Calculated properties

We ran HSE06 on PtZnIn [F-43m] and found that its calculated band gap is 0.00 eV.